DFT results

Crystal	Space group	System	Functional	Theoretical band gap [eV]
Al$_{3}$Ag$_{4}$ (11$\bar{2}$0)	R$\bar{3}$m, No. 166	7.2 Å film	r2SCAN	0.0